{"compound": "amorphous GaZnO_x (Ga/Zn = 2/1)", "system": "O atom (neighbours Ga at 1.84 Å (which has 4 O), Ga at 1.86 Å (5 O), Ga at 1.96 Å (5 O)), quenched sample no. 8, free of defects, convolved with a 1 eV broadening function, energies calibrated on the observed peak of ZnO", "method": "r²SCAN with half a core hole", "remark": "not checked against measurements; a learned potential made the glass", "O K-edge absorption cross section at the 1st of 3 peaks [Mb]": 1.20, "cross section at the 2nd of 3 maxima in the O K-edge NEXAFS [Mb]": 1.04, "absolute height of the 3rd of 3 oxygen K-edge absorption peaks [Mb]": 0.67}
{"compound": "H interstitial near the amorphous SiO2/monolayer MoS2 interface", "system": "depth of 5.1 Å in amorphous SiO2 from interface 2, 1 O neighbor(s) in charge state +1, 1 Si neighbor(s) in charge state -1", "method": "HSE06+D3(BJ)", "remark": "one site in one model; its depth differs with its charge", "net spin magnetic moment in charge state +1 [μ_B]": 0.00, "nearest-neighbor distance of the H atom, to O, charge state +1 [Å]": 1.035, "Q(H) from IAO analysis, charge state +1 [e]": 0.41}
{"compound": "8-formula-unit perovskite BaZrO3 cell containing 1 Y and 1 Nb in place of Zr atoms", "system": "lowest-energy arrangement identified, zero stress, space group P4/m", "method": "HSE06 on r²SCAN+rVV10 geometries", "remark": "not checked against measurements", "computed VBM–CBM gap [eV]": 4.10}
{"compound": "amorphous Ga-Zn oxide (Ga:Zn = 1:5)", "system": "Zn atom (bonded to 4 O; 2.39 Å from the defect) at interstitial H (charge +1; as a hydroxyl; nearest metals Zn at 2.4 Å, Zn at 2.5 Å, Zn at 2.6 Å, Zn at 2.6 Å and Ga at 2.8 Å)", "method": "r2SCAN", "remark": "not checked against measurements; a learned potential made the glass; without the cell's charged background, about 0.2 eV higher per unit of positive charge; with the core hole its sign may differ", "initial-state zinc 1s core-electron binding energy minus its mean value in the film without defects [eV]": -0.02, "Zn 1s BE shift (initial state only, same atom, defective minus pristine) [eV]": 0.16}